Computed values

r²SCAN+rVV10 with HSE06 band edges predicts that SrS(100) deposited on Zn2SnO4(001) [spinel (100)] has a valence band offset of SrS with respect to Zn2SnO4 of 1.11 eV and a conduction band offset of SrS with respect to Zn2SnO4 of 1.71 eV.
r²SCAN with HSE06 band edges gives crystalline V on amorphous Al2O3 (remark: a learned potential made the glass; doubtful) a barrier height ΦBp of 4.58 eV.